DFT results

Within DFT-r2SCAN, the (10-10) surface of AlPtNb (P63/mmc, no. 194) is found to have a surface energy of 1.9 J m⁻². Within DFT-r2SCAN, the (100) surface of BeMg15Si16As32 (P-4, no. 81) is found to have a surface energy of 1.0 J m⁻². The (221) surface of B2 TlMg was studied in DFT-r2SCAN, where its surface energy equals 0.5 J m⁻². Within DFT-r2SCAN, the (110) surface of ZnBa2S3 (Pnma, no. 62) is found to have a surface energy of 0.6 J m⁻².